First-principles data

RbCl2F in P4/mmm, (110) surface, 16.8 Å film by HSE06 hybrid DFT -> surface energy per unit area 0.09 J m-2
CsHO (100) in Pnma, #62, d$_{slab}$ = 11.0 Å by SevenNet-l3i5 (machine-learned potential) -> surface energy per unit area 0.19 J m-2
SrLaAgIn in F-43m, (110) surface, 11.0 Å film by SevenNet-l3i5 (machine-learned potential) -> surface energy per unit area 0.39 J m-2
TiNbSi in P-62m, (10-10) surface, 5.9 Å film by PET-MAD-S 1.6 (machine-learned potential) -> surface energy per unit area 2.66 J m-2
TaNbN (11$\bar{2}$0) in P$\bar{3}$m1, #164, d$_{slab}$ = 9.3 Å by DFT (PBEsol) -> surface energy per unit area 2.97 J m-2
Y$_3$Ag$_2$Si$_4$ (010) in C2/m, #12, d$_{slab}$ = 8.4 Å by r2SCAN meta-GGA -> surface energy per unit area 1.30 J m-2
NbRu2Fe in P4/mmm, (110) surface, 6.6 Å film by HSE06 hybrid DFT (remark: doubtful: it includes the strain energy of another functional's geometry) -> surface energy per unit area 2.68 J m-2
In$_3$PAs$_2$ (100) in Imm2, #44, d$_{slab}$ = 6.4 Å by DFT (PBEsol) -> surface energy per unit area 0.62 J m-2
Y$_2$SnN (11$\bar{2}$0) in P6$_3$/mmc, #194, d$_{slab}$ = 8.7 Å by vdW-DF3-opt2 (remark: doubtful: it includes the strain energy of another functional's geometry) -> surface energy per unit area 1.38 J m-2
MgPd5Ag4 in P4/mmm, (110) surface, 4.5 Å film by DFT (PBEsol) -> surface energy per unit area 1.34 J m-2
YPd$_2$Ga (100) in Pnma, #62, d$_{slab}$ = 10.9 Å by DFT (PBEsol) -> surface energy per unit area 1.68 J m-2
YNi$_2$Al$_2$ (100) in I4/mmm, #139, d$_{slab}$ = 4.0 Å by PET-OMat-S (machine-learned potential) -> surface energy per unit area 1.34 J m-2
Ru5Ni3 in P-6m2, (11-20) surface, 4.0 Å film by SevenNet-0 (machine-learned potential) -> surface energy per unit area 2.71 J m-2
Li$_2$SrSnSe$_4$ (100) in I$\bar{4}$2m, #121, d$_{slab}$ = 10.5 Å by HSE06 hybrid DFT -> surface energy per unit area 0.32 J m-2
Fe$_2$Co$_3$ (0001) in R$\bar{3}$m, #166, d$_{slab}$ = 8.1 Å by WC (remark: doubtful: it includes the strain energy of another functional's geometry) -> surface energy per unit area 2.98 J m-2
LaGaSe2 in Cmcm, (001) surface, 8.4 Å film by DFT (PBEsol) -> surface energy per unit area 0.97 J m-2
Mo$_2$CoNi (100) in I4/mmm, #139, d$_{slab}$ = 7.4 Å by r2SCAN meta-GGA -> surface energy per unit area 2.88 J m-2
Sc$_4$AsSe$_4$ (110) in I4/m, #87, d$_{slab}$ = 18.0 Å by PET-OMat-S (machine-learned potential) -> surface energy per unit area 0.78 J m-2
Mg$_2$HfO$_4$ (100) in C2/m, #12, d$_{slab}$ = 21.1 Å by HISS+SOC (remark: doubtful: it includes the strain energy of another functional's geometry) -> surface energy per unit area 0.79 J m-2
HfFe$_4$Ge$_6$ (100) in I$\bar{4}$2m, #121, d$_{slab}$ = 9.1 Å by DFT (PBEsol) -> surface energy per unit area 2.10 J m-2
Ti$_3$Cu$_2$Al$_4$ (001) in C2/m, #12, d$_{slab}$ = 20.3 Å by DFT-LDA (remark: doubtful: it includes the strain energy of another functional's geometry) -> surface energy per unit area 1.87 J m-2
Mg$_5$Pd$_4$In$_4$ (101) in I4/m, #87, d$_{slab}$ = 9.9 Å by HISS (remark: doubtful: it includes the strain energy of another functional's geometry) -> surface energy per unit area 0.98 J m-2
AuAg$_3$ (001) in Cmcm, #63, d$_{slab}$ = 9.4 Å by rMS-RPBEl (remark: doubtful: it includes the strain energy of another functional's geometry) -> surface energy per unit area 0.75 J m-2
NbCo$_2$Ni (0001) in R$\bar{3}$m, #166, d$_{slab}$ = 18.5 Å by vdW-DF2 (remark: doubtful: it includes the strain energy of another functional's geometry) -> surface energy per unit area 2.12 J m-2
RbMgSbBr$_6$ (11$\bar{2}$0) in P312, #149, d$_{slab}$ = 7.1 Å by r2SCAN meta-GGA -> surface energy per unit area 0.11 J m-2
Co$_3$Pt$_4$Ni$_2$ (001) in C2/m, #12, d$_{slab}$ = 15.0 Å by EAM (force field) -> surface energy per unit area 2.61 J m-2
CeRu4Sn6 in I-42m, (001) surface, 9.7 Å film by r2SCAN meta-GGA -> surface energy per unit area 1.48 J m-2
Ti$_2$NbGe$_6$ (001) in C222, #21, d$_{slab}$ = 13.5 Å by r²SCAN+D3(BJ) -> surface energy per unit area 2.05 J m-2
TiPd2In in P63/mmc, (10-10) surface, 7.6 Å film by PET-MAD-S 1.6 (machine-learned potential) -> surface energy per unit area 1.68 J m-2
V$_4$ZnAlC$_2$ (11$\bar{2}$0) in P$\bar{6}$m2, #187, d$_{slab}$ = 4.3 Å by DFT-LDA (remark: doubtful: it includes the strain energy of another functional's geometry) -> surface energy per unit area 3.15 J m-2
MoPd$_4$ (10$\bar{1}$1) in R$\bar{3}$m, #166, d$_{slab}$ = 4.7 Å by DFT (PBEsol) -> surface energy per unit area 2.06 J m-2
iridium(VI) oxide (11$\bar{2}$0) in R$\bar{3}$c, #167, d$_{slab}$ = 4.8 Å by r²SCAN+D3(BJ)-ATM -> surface energy per unit area 1.30 J m-2